Q: What does r²SCAN give for InI (Cmcm)?
A: The computed band gap is 1.53 eV.